Simulation summary

- MgTa₃Fe₈ (No. 160): MACE-MPA-0 (machine-learned potential) lowest ω_opt(Γ) (< 0 if imaginary) 75.58 cm-1